DFT results

| formula | case | theory | remark | molecular ΔE_ads (negative for binding) [eV] |
|---|---|---|---|---|
| a-Si3N4 slab terminated by NH2 (4.3 nm⁻²) and NH (4.3 nm⁻²) | bis(cyclopentadienyl)ruthenium adsorbed on a full inhibitor layer of acetylacetone (enol) (bound by Hacac + NH2* → C5H7O2* + NH3; 3.4 per nm²), less one molecule per cell,, lateral cell area: 1.16 nm² | r2SCAN+rVV10 | not checked against measurements; one patch of a glass that a learned potential made; the slab has a lower form | -0.74 |
| amorphous TiO2 with 4.1 OH/nm² | MoO2Cl2 adsorbed on a full inhibitor layer of aniline (bound by aniline + OH* → C6H6N* + H2O; 2.7 per nm²), lateral cell area: 1.46 nm² | HSE06-D3(BJ)//r2SCAN+rVV10 | not checked against measurements; one patch of a glass that a learned potential made | -1.57 |
| amorphous SiO2 with 4.1 OH/nm² | TiBr4 adsorbed, lateral cell area: 1.45 nm² | optB88-vdW//r2SCAN+rVV10 | not checked against measurements; one patch of a glass that a learned potential made; the reference surface relaxed to a lower form; the slab has a lower form | -0.76 |
| pristine W(110) | bis(tert-butylimido)bis(dimethylamido)molybdenum adsorbed on a full inhibitor layer of acetylacetone (enol) (bound by Hacac → C5H7O2* + ½ H2; 2.7 per nm²), lateral cell area: 1.48 nm² | optB88-vdW//r2SCAN+rVV10 | not checked against measurements | -1.08 |
| amorphous HfO2 with 6.7 OH/nm² | H2O adsorbed on a full inhibitor layer of acetylacetone (enol) (bound by Hacac + OH* → C5H7O2* + H2O; 3.3 per nm²), lateral cell area: 1.19 nm² | ωB97M-V//r2SCAN+rVV10 | r2SCAN+rVV10 missed its lab check on layers' densities and losses; one patch of a glass that a learned potential made | -0.91 |
| pristine Mo(110) | hexafluoroacetylacetone (enol) adsorbed, lateral cell area: 1.12 nm² | RPBE//r2SCAN+rVV10 | not checked against measurements | -1.05 |
| bare TiN(100) surface | bis(cyclopentadienyl)ruthenium adsorbed on a full inhibitor layer of ethanol (bound by EtOH → C2H5O* + ½ H2; 6.7 per nm²), less one molecule per cell,, lateral cell area: 1.78 nm² | r2SCAN+rVV10 | not checked against measurements; its electronic state is in doubt | -0.76 |
| pristine Cu(111) | butylsilane adsorbed, lateral cell area: 0.88 nm² | r2SCAN+rVV10 | - | -0.98 |
| pristine Ru(0001) | bis(ethylcyclopentadienyl)ruthenium adsorbed on a full inhibitor layer of diethyl disulfide (bound by Et2S2 → 2 C2H5S*; 2.5 per nm²), lateral cell area: 1.57 nm² | rev-vdW-DF2//r2SCAN+rVV10 | not checked against measurements | -0.49 |
| model Ru native oxide: disordered RuO2 overlayer on Ru(0001), 3.8 OH per nm² | MoF6 adsorbed, lateral cell area: 1.57 nm² | rev-vdW-DF2//r2SCAN+rVV10 | not checked against measurements; a structure isn't fully relaxed; its electronic state is in doubt; one patch of a glass that a learned potential made; the reference surface relaxed to a lower form | -1.15 |
| bare Co(0001) | tetrakis(dimethylamido)hafnium adsorbed on a full inhibitor layer of ethanol (bound by EtOH → C2H5O* + ½ H2; 5.4 per nm²), less one molecule per cell,, 1.47 nm² cell | r2SCAN+rVV10 | not checked against measurements; the reference layer relaxed to a lower form | -0.66 |
| hydroxylated monoclinic ZrO2(-111), with 4.5 bridging OH per nm² | tetrakis(dimethylamido)molybdenum adsorbed, 1.33 nm² cell | rev-vdW-DF2//r2SCAN+rVV10 | not checked against measurements; includes a rearrangement of the surface | -0.98 |
| amorphous Al2O3 with 7.2 OH per nm² | H2 adsorbed on a full inhibitor layer of chlorotrimethylsilane (bound by SiMe3Cl + H* → SiC3H9* + HCl; 2.7 per nm²), 1.11 nm² cell | HSE06-D3(BJ)//r2SCAN+rVV10 | r2SCAN+rVV10 missed its lab check on layers' densities and losses; one patch of a glass that a learned potential made; the slab has a lower form | -0.08 |